Compound & Symmetry & Case & Theory & Remark & Result \\
\hline
Al7P4As3 & Cm & neutral Al vacancy (site 1 of 7), 42-atom cell & r2SCAN+D3(BJ)-ATM & - & M$_{tot}$ per cell 3 Bohr magnetons; largest atomic spin magnetic moment 0.387 Bohr magnetons \\
In$_{2}$Pt$_{3}$PdCa$_{4}$ & P1 & - & r²SCAN & - & computed E$_{g}$ 0.00 eV \\
TaCsSBr$_{4}$ & C2 & (1 0 0) slab, 11.3 Å thick film & PET-MAD-S 1.6 (machine-learned potential) & - & surface energy per unit area 0.04 J m⁻² \\
TiZrHf$_{3}$Se$_{9}$Cl & - & 2D sheet, near configuration & PET-OMAD-S (machine-learned potential) & doubtful & pairwise interaction energy ΔE$_{int}$ (positive = repulsive) 0.163 eV \\
Fe$_{4}$TaHf & F$\bar{4}$3m & neutral Ta monovacancy, cell size N$_{atoms}$ = 24 & HSE & - & density of electronic states g(E) within roughly 0.4 eV on either side of the Fermi level 0.460 states/eV per atom; spin polarization around the Fermi energy 4.08 %; largest atomic spin magnetic moment 2.845 Bohr magnetons \\
C49 TiSi2 & Cmcm & Mo substituting for Si (12-fold site), 12.5% Mo & GGA-PBEsol & - & density of electronic states g(E) within roughly 0.4 eV on either side of the Fermi level 0.478 states/eV per atom \\
MgSiO$_{3}$ ilmenite & - & Re substitutional on Si, 1-in-8 replacement & r²SCAN & doubtful: differences from other cells or methods may come from unequal k-meshes, smearings or other settings & largest atomic spin magnetic moment 1.681 Bohr magnetons \\
NbP$_{2}$ & P$\bar{1}$ & - & GGA-PBEsol & - & average volume per atom 15.6 A^3/atom \\
GaRuMg & - & (110)-oriented film, approximately 14 Å thick & SG4 & - & density of electronic states g(E) within roughly 0.2 eV on either side of the Fermi level 0.603 states/eV per atom \\
Ni6BSn2 & Fm-3m & (111) surface, 8.7 Å film & HSE & - & work function φ 4.83 eV \\
Co5CuGa4 & P4/mmm & (110) surface, 4.0 Å film & HSE & doubtful & work function φ 4.55 eV \\
Au$_{3}$Sr$_{7}$ & P6$_{3}$mc & neutral Sr monovacancy (site 2 of 3), 40-atom host supercell, Sr-rich regime & MACE-MPA-0 (machine-learned potential) & - & formation enthalpy 1.43 eV \\